Within DFT (r2SCAN), migration of the aluminum vacancy in IrAl in Pm-3m (native-atom diffusion, not impurity diffusion) (remark: not checked against measurements; the ideal crystal is unstable in this method; an upper bound; activation energies built on it missed their lab check) is found to have a migration energy for three-dimensional diffusion of 2.47 eV.
Al migration by the interstitial mechanism in zinc-blende InP in F-43m (path: the lowest for long-range travel, charge +1) was studied in DFT (PBEsol), where its activation energy for migration equals 0.88 eV.